## Cs2SiH6 [Fm-3m], neutral Si vacancy, 36-atom cell, from the pure elements
HSE06 results
remark: doubtful: it includes the strain energy of another functional's geometry
ΔE_f: 2.12 eV

## InGaAl2N4 [Pm], neutral Al vacancy (site 3 of 4), 32-atom cell, from the pure elements
MACE-MPA-0 (machine-learned potential) results
remark: doubtful: the cell, or its vacuum, may be too small for this result
ΔE_f: 7.87 eV

## Ga3In2N5 [Cm], neutral In on the Ga site (site 3 of 3), vs. pure elements, 30 atoms/cell
WC results
remark: doubtful: it includes the strain energy of another functional's geometry
ΔE_f: 1.17 eV

## Ge2RuZr2 [P4/mbm], neutral Zr on the Ru site, vs. pure elements, 30 atoms/cell
PET-MAD-S 1.6 (machine-learned potential) results
ΔE_f: 0.38 eV